formula	space group	case	theory	remark	ΔE_sub [eV]
zinc sulphide	Cm	Ge-for-S substitution (Ge_S) (site 4 of 5), 1 in 20	PET-OMat-S (machine-learned potential)	-	3.9
dihafnium silicide	I4/mcm	Rh-for-Si substitution (Rh_Si), 1 in 8	r²SCAN	-	1.3
Mg3YPd4	P4/mmm	Lu substituting for Y, 1 in 4	r²SCAN	-	-0.2
Zr-Zn-Sn compound Zr5ZnSn3	P63/mcm	Ga-for-Sn substitution (Ga_Sn), 1 in 12	r²SCAN	-	0.4
rubidium cadmium germanide Rb2CdGe	Cmcm	Sn-for-Ge substitution (Sn_Ge), 1 in 8	SG4	doubtful: it includes the strain energy of another functional's geometry	-0.3
Ag2CuSiS4	I-4	In-for-Si substitution (In_Si), 1 in 4	r²SCAN+SOC	doubtful: it includes the strain energy of another functional's geometry	1.2
monoclinic magnesium tungsten oxide	-	Mn-for-W substitution (Mn_W), 1 in 4	r²SCAN+rVV10	-	5.5
Sc8Bi3AsTe4	R-3m	Cl-for-Te substitution (Cl_Te) (site 1 of 2), 1 in 8	PBEsol	-	0.0